Calculated properties

K₂ZrTeO₆ in Fm3̄m, #225; r²SCAN; volume 13 Å³ per atom
CaYCuCl₆ in C2, #5; r2SCAN+rVV10; density 2.81 g/cm³; cohesive energy 4.27 eV/atom
tetragonal YNbO₄ in I4₁/a, #88; PET-OMat, on slabs that it relaxed and DFT didn't; mean surface energy of the equilibrium shape, from slabs that a learned potential alone relaxed 0.90 J/m²; share of the equilibrium shape on its main form of face, from slabs that a learned potential alone relaxed 31 %; flatness of the equilibrium shape, from slabs that a learned potential alone relaxed 1.29; elongation of the equilibrium shape, from slabs that a learned potential alone relaxed 1; sphericity of the equilibrium shape, from slabs that a learned potential alone relaxed 0.94
PtTeS in P3m1, #156; r2SCAN+D4; barrier to sliding 9.18 meV/Å²
CaAuAl in Pnma, #62; GGA-PBE; density 6.74 g/cm³; energy above competing phases -51 meV/atom; cohesive energy 3.50 eV/atom; states at Fermi level 0.38 per eV per atom
Sr₅Ge₃ in I4/mcm, #140; GGA-PBE; net moment 0.0 μB per atom
solid solution of 45 mol% AlAs in AlSb, Be-doped at a level of 10^17.4 cm⁻³, after growth at 900 °C with anion share 0.25; r2SCAN (remark: an upper limit); log10 of the compensating charge per cm³ 12
LaPtTl in P6̄2m, #189; r²SCAN; energy of formation -0.9 eV per atom
HfN in P6₃/mmc, #194; GGA-PBEsol; density 14.00 g/cm³; states at Fermi level 0.32 per eV per atom [measured: HfN (cubic, Fm-3m): density 13.8 g/cm³ (298 K)]
Ba₃ZrTi₂O₉ in Cm, #8; r2SCAN+rVV10; energy of formation -3.5 eV per atom
Cu2Ta3PS4 in Pm; LDA; energy of formation -0.9 eV per atom
Li₃AlSe₃ in P3m1, #156, arsenic replacing selenium; the study of a defect (r2SCAN, against HSE06's band edges, with one trapped carrier's self-interaction removed); defect's formation energy in mid-gap, under the growth that favours it -0.27 eV